First-principles data

According to HSE06 hybrid DFT, the (V_O–C_O) defect complex in m-ZrO₂ (charge -1, spin 1/2, on the O site with 4 Zr at a mean 2.21 Å and the O site with 3 Zr at a mean 2.09 Å, about C1 symmetry, nucleus: Zr with 6 O at 2.04 to 2.28 Å, with the most spin) (remark: hardly checked against measurements for such a metal; much of the isotropic part may be the PAW potential's error; the isotropic part is numerically unsure by about 3 MHz; the orbital term is left out, and may be large; the isotropic part lacks core polarization) has an isotropic ⁹¹Zr hyperfine coupling a of -99.9 MHz.